First-principles data

MS-PBEl predicts that MgHf3C in Pm-3m has a reflectance at 589 nm of 44.15 %, a refractive index n (λ = 589 nm) of 3.445, an optical extinction coefficient at a wavelength of 589 nm of 2.217, a refractive index n (λ = 193 nm) of 2.323 and an optical extinction coefficient at a wavelength of 193 nm of 1.835.
GLLB-SC gives SrPtP6 in C2/m (remark: doubtful) a directionally averaged hole effective mass (harmonic mean) of 0.399 m₀.
DFT-PBEsol gives AcAuTeO6 in P312, no. 149 (remark: doubtful: a missing or small moment may come from starting with too little spin, or none) an average DOS within approximately ±0.2 eV of the Fermi level of 0.872 states/eV per atom.
DFT (LDA) gives TiAl7 in Fm-3m (-1% biaxial strain in the (001) plane) an average volume per atom of 15.2 A^3/atom.
DFT (r2SCAN) gives beryllium germanide (Be2Ge) in Fm-3m, no. 225 a formation energy of 0.22 eV per atom.
DFT-PBEsol predicts that ZrPt2In5 intermetallic in I4/mmm, no. 139 has an average volume per atom of 19.7 A^3/atom.
HISS+SOC gives NbAl8 in I4/mmm an average volume per atom of 16.1 A^3/atom.
MACE-MPA-0 (machine-learned potential) gives Hf2TiSiO8 in P2/m an average volume per atom of 11.0 A^3/atom.
DFT (r2SCAN) gives LaYNi4Ga2 intermetallic in P-6m2, no. 187 (biaxial ε∥ = +2.4%, (0001) plane) a lattice parameter along the a axis of 4.238 Å, a lattice constant c of 9.083 Å, a mass per unit volume of 7.076 g/cm3, an average nearest-neighbor distance of 2.544 Å, a distance from lanthanum to the closest atom in its first coordination shell of 2.793 Å and a maximum first-shell bond length around lanthanum of 3.426 Å.
DFT (r2SCAN) gives strontium manganese nitride (Sr3MnN3) in P63/m, no. 176 (spin-unpolarized) an average volume per atom of 19.2 A^3/atom.
DFT (r2SCAN) gives Sn3Si2GeN8 in Cm, no. 8 (at p = 10 GPa) a static dielectric constant κ of 17.4.
DFT-PBEsol predicts that Fe3Pd3Pt2 intermetallic in Pmmm, no. 47 has an average DOS within approximately ±0.2 eV of the Fermi level of 0.786 states/eV per atom, a DOS spin polarization near EF of -47.00 %, a maximum local spin moment of 3.166 Bohr magnetons, a magnetocrystalline anisotropy energy (MAE, easy axis positive) of 0.420 meV atom⁻¹, a MAE per unit volume (positive for easy-axis anisotropy) of 4.912 MJ/m³ and an orbital contribution to the magnetic moment of the most magnetic element of 0.077 Bohr magnetons.